At the hybrid DFT (HSE06) level, copper silicide (CuSi) in Immm (remark: doubtful: it includes the strain energy of another functional's geometry) shows an E_f of 0.10 eV per atom.